Calculated properties

formula, case, method, remark, pre-reaction adsorption energy (negative = energetically favorable) [eV], ΔE from infinitely separated reactants to infinitely separated products [eV], energy of the separated products relative to the separated reactants for the best site identified [eV]
(101)-oriented alpha-cristobalite SiO2 with a silanol number of 4.9 OH/nm2 (all single silanols), "reaction O-SiH2(NHtBu)* + HCOOH → O-SiH2(O2CH)* + tBuNH2 (co-reactant's ligand exchange; following O-H* + SiH2(NHtBu)2 → O-SiH2(NHtBu)* + tBuNH2; the grafted Si is bonded to one O of the surface), computational cell spanning 1.63 nm^2", r²SCAN+rVV10, not checked against measurements, -0.73, 0.02, -0.20